DFT results

At the r2SCAN+rVV10 level, the reaction AsH3(g) → AsH2* + H* (dissociative adsorption; AsH2 goes to the Ga rest atom and H to the Ga adatom) at an adatom and the nearest rest atom (bare Ga and bare Ga) on bare GaN(0001)-2×2 surface with Ga adatoms (1.05 nm² surface cell) shows a TS distance between the As and Ga atoms that become bonded of 2.46 angstrom, a TS distance between the H and Ga atoms that become bonded of 2.08 angstrom, a transition-state interatomic distance of the As–H bond broken in the reaction of 1.74 angstrom and a lower bound on the TS imaginary frequency of 773 cm⁻¹.